Compound	Symmetry	Case	Theory	Remark	Result
monoclinic Nb₃WNi₄Ge₄	Pm	-	DFT (LDA)	doubtful: it includes the strain energy of another functional's geometry	mixing energy relative to NbNiGe and WNiGe in the Pnma structure -6.399 meV per atom
RbK2ReO4	I-4	-	DFT-PBEsol	doubtful	reciprocal of the direction-averaged inverse hole effective mass 4.942 m_0
monoclinic BiSb₂GaTe₆	Cm	-	BEEF-vdW	-	calculated energy band gap 0.35 eV
TaNb₂W₂Mo	-	thin (100)-oriented layer, approximately 10 Å thick, indexed in the ordered unit cell, with Co on the outermost Mo sites	EV93	-	magnetic moment 0.09 μ_B/atom